First-principles data

Within GGA-PBEsol, the Σ11 (113) symmetric tilt grain boundary about the [1-10] axis in fluorite CoSi2, with Ru substituting for Co (solute concentration per unit boundary area: 1.07 nm⁻²) (remark: not checked against measurements) is found to have a segregation energy from the same sort of site in bulk CoSi2 (negative if bound) at the most stable site of -1.36 eV.